DFT results

| formula | space group | system | method | remark | result |
|---|---|---|---|---|---|
| a-In–Ga–Zn–O with cation ratio In:Ga:Zn = 3:1:2 | - | Ga atom (bonded to 4 O; 3.75 Å from the defect) at interstitial H (charge -1; as H on metal; nearest metals In at 1.7 Å, In at 3.1 Å, In at 3.3 Å, Ga at 3.6 Å and Zn at 3.7 Å) | r²SCAN | such values missed their lab check; a learned potential made the glass; usually not the lowest form at this charge | ⁷¹Ga quadrupolar coupling constant C_Q 10.1 MHz; asymmetry parameter of the nuclear quadrupole interaction 0.57 |
| non-crystalline InGaZnO4 | - | Zn atom (bonded to 4 O; to 5 O without the defect; 2.20 Å from the defect) at an O vacancy (charge 0; the missing O was bonded to 1 Ga and 2 Zn; nearest metals Ga at 1.5 Å, Zn at 1.5 Å, Zn at 2.2 Å, Ga at 3.2 Å and Ga at 3.6 Å) | r²SCAN | such values missed their lab check; a learned potential made the glass | ⁶⁷Zn quadrupolar coupling constant C_Q 13.0 MHz; asymmetry parameter of the nuclear quadrupole interaction 0.52 |
| NF3 adsorbed on bare β-Ga2O3(010) | - | coverage 0.73 per nm², intact | RPBE-D3//r2SCAN+rVV10 | not checked against measurements; the surface is metastable, as it has a lower form; at best metastable, as a reacted form is lower in r2SCAN+rVV10 | adsorption energy, negative when adsorption is favourable -0.13 eV |
| Sn solute atom at a CSL interface of Cu(111) and Ru(0001) | - | one solute atom per 0.72 nm², matched at 13:12 surface cells, rotated by 16.1°, Ru strained by -2.7% and -2.7% | GGA-PBEsol | the same calculation in r2SCAN missed its lab check; an idealized interface, with no sites tried inside the Ru; the conductor would break within itself first | Rice-Wang change in work of separation per solute atom, solute on the Cu fracture surface (negative if embrittling) -1.04 eV |
| gas-phase electron-impact dissociative ionization e + NFCl2 → NFCl⁺ + Cl + 2e | - | - | CCSD(T)//ωB97X-D3(BJ) | not checked against measurements | thermochemical threshold Eth(0 K) 12.15 eV |
| gas-phase dissociative electron attachment e⁻ + BuPO3H2 → CH3CH2CH2CH2P(O)OH + OH⁻ | - | parent molecule: butylphosphonic acid | r2SCAN-D4//ωB97X-D3(BJ) | not checked against measurements | thermochemical threshold Eth(0 K) 3.23 eV |
| polar orthorhombic HfO2 (space group 29) with cation-site Ba at 3.12% and compensating O vacancies on 1.56% of the O sublattice | - | (111) film at 0% biaxial strain, one quasi-random Hf31BaO63 cell, single domain, axis 1 the long one and 3 along the polarization as counted from fluorite | GGA-PBEsol | not checked against measurements | elastic constant C44 88 GPa; elastic constant C55 85 GPa; elastic constant C66 119 GPa |
| monoclinic ordered In0.125Al0.875N | Cm, monoclinic | Ti incorporated on the Al sublattice (Ti_Al), an ordered alloy, on the 4b site with 4 N neighbours at a mean 1.90 Å, with the pure elements as reservoirs | HSE | a hybrid suits this metal reservoir poorly; not checked against measurements | formation energy ΔEf with the Fermi level at the center of the bandgap -0.16 eV; q minimizing the formation energy E_f(q) at EF = Eg/2 above the VBM 1 e; ΔEf(q = +1) with the Fermi energy at the VBM -2.44 eV; ΔEf(q = 0) with the Fermi energy at the VBM 0.84 eV |
| 3C-SiC | F-43m, cubic | vacancy–N complex (V_C–N_C), in the lowest form on its migration path | HSE | a rival form or path lies close; not checked against measurements | relaxation volume for q = +1, EF at the VBM -5.2 Å3; relaxation volume (charge state +1, electron reservoir at the CBM) -5.6 Å3 |
| surface reaction Si(CH3)2(OC(CH3)(CHC(CH3)(O)))(ads) → acac(ads) + Si(CH3)2(ads) on Ir(111) | - | acac: acetylacetonate | harmonic transition-state theory on RPBE//rev-vdW-DF2 | - | log10 of the forward rate coefficient in s⁻¹ at 200 °C 6.0; log10 of the forward rate coefficient in s⁻¹ at 300 °C 7.2; log10 of the forward rate coefficient in s⁻¹ at 400 °C 8.1; log10(k_rev/s⁻¹) at 300 °C, per site at unit coverages 6.5 |
| vacuum-separated ZrO2 (001) slab containing 6 cation planes and constructed from the tetragonal structure (space group P42/nmc) | - | indexed on a 3.6 × 3.6 × 5.2 Å cell, with 1 × (O added as a peroxide) on each face per 26 Å² cell | r2SCAN+rVV10 | not checked against measurements; the k-mesh can miss a band edge | average bulk-based EA of the two surfaces 3.62 eV |
| CO2 adsorbed on O-precovered Ru(10-15) with 8.9 O atoms per nm² | - | 1.35 nm² cell | r2SCAN+rVV10//rev-vdW-DF2 | the same calculation in rev-vdW-DF2 missed its lab check on clean surfaces; the search may have missed a lower arrangement of the layer | surface binding energy of the adsorbate, Eb (negative if bound) -0.50 eV |
| the third intermediate in the aqueous cleavage of the Si-N bond of Si(NH2)3-N(CH3)SiH3 (a cluster model of SiCN) by HF | - | 3 further explicit waters, etchant at 1 mol/L, associative path; at this point: adduct | ωB97M-V/SMD//B3LYP-D4 | - | Si-N Wiberg bond order (bond to the leaving group) 0.36; central Si atomic charge (IAO) 1.76 e; IAO charge q(N) of the leaving atom -0.80 e; new-bond Si–F Wiberg index 0.49 |
| NH3 adsorbed on bare Ni(100) | - | coverage 1.04 per nm², intact | r2SCAN+rVV10 | this method missed its lab check | adsorption energy, negative when adsorption is favourable -1.27 eV |
| BN(C(CH3)(NCH3))(CH3)* → Me-amd* + B* on Rh(111) | - | Me-amd: N,N'-dimethylacetamidinate | rev-vdW-DF2 | - | transition-state B–N bond length for the bond being broken 2.47 Å; rigid-slab imaginary frequency at the first-order saddle point, given as a positive number 59 cm⁻¹; Bader charge on the adsorbate in the transition state (net) 0.15 e; ZPE difference between transition state and initial state -0.05 eV |
| amorphous HfO2 surface bearing 6.7 OH groups per nm² | - | reaction RuCp2 → Ru(C5H5)* + C5H5* (RuCp2 = bis(cyclopentadienyl)ruthenium), 1.19 nm² cell | r2SCAN+rVV10 | one patch of a glass that a learned potential made | d(Ru–O) of the new bond in the product 2.05 Å; d(C–Hf) of the new bond in the product 2.71 Å |